Simulation summary

Formula & System & Method & Outward z-displacement of SiBr at time 82.49 fs [Å] & Outward z-displacement of SiBr at time 95.69 fs [Å] \\
\hline
(111)-oriented Si slab terminated with one H per top atom and then given 5.2 Br-for-H substitutions per nm² & recoil ejection of SiBr from the surface, T = 0 K, supercell area 1.15 nm², one trajectory following a 16.42 eV outward normal recoil of the whole SiBr species, with its Si atom 2.23 Å deeper than the topmost atom and 3 Si–Si bonds to the surface & r2SCAN molecular dynamics & 3.56 & 4 \\